DFT results

We ran DFT-HSE06 on the neutral point defect S(Hg) (site 1 of 2) in Cd3Hg2S5 [R3m] (simulation box of 30 atoms) and found that its theoretical width of the largest electronic gap close to EF is 1.347 eV and its theoretical energy gap between occupied and unoccupied states is 1.347 eV. We ran AM05 on the point defect Cu(Mg) (site 1 of 2) in Mg2SnSiN4 [I-4] (site fraction 1/8) and found that its theoretical width of the largest electronic gap close to EF is 1.358 eV and its theoretical energy gap between occupied and unoccupied states is 0.000 eV. When the neutral point defect Ge(i) in SiGe5N8 [Pm] (simulation box of 28 atoms) is calculated with DFT-PBE, the theoretical width of the largest electronic gap close to EF is 1.657 eV and the theoretical energy gap between occupied and unoccupied states is 0.327 eV. We ran DFT-PBE on the point defect N(O) (site 1 of 2) in ScCu2InO4 [C2/m] (biaxially strained by -0.75% in the ordered crystal's own (001) plane, 1 out of 16) and found that its theoretical width of the largest electronic gap close to EF is 0.995 eV and its theoretical energy gap between occupied and unoccupied states is 0.000 eV. When Al0.5In0.5N (alloy, wurtzite, P63mc) is measured, the optical gap is 2.56 eV (film, sputtered on sapphire, degenerate n-type 10^20-10^21 cm-3, Burstein-Moss shifted). When a neutral In-on-Al antisite in InAlN2 [P3m1] (36-atom cell) is calculated with HSE06@PBE, the theoretical width of the largest electronic gap close to EF is 1.986 eV and the theoretical energy gap between occupied and unoccupied states is 1.986 eV. As measured, undoped ZnF2 (P42/mnm) has a band gap of 7.0 eV. We ran vdW-DF-C09 on the point defect Cu(Zn) in α-PbO2-type ZnF2 (dopant: Cu, 25%) and found that its theoretical width of the largest electronic gap close to EF is 2.160 eV and its theoretical energy gap between occupied and unoccupied states is 0.000 eV. When GaAl5N6 [P31m] is calculated with HSE06@PBE, the theoretical width of the largest electronic gap close to EF is 5.176 eV and the theoretical energy gap between occupied and unoccupied states is 5.176 eV. When Sc2InGaO6 [P-3m1] is calculated with TPSS, the theoretical width of the largest electronic gap close to EF is 2.299 eV and the theoretical energy gap between occupied and unoccupied states is 2.299 eV.